Simulation summary

Q: What does MACE-MPA-0 (machine-learned potential) give for ordered NpAs$_{0.75}$P$_{0.25}$ (Im$\bar{3}$m) (remark: doubtful: the cell and its end members may not have kept one structure)?
A: The energy of mixing from NpAs and NpP in the Pm-3m structure is 12.51 meV/atom.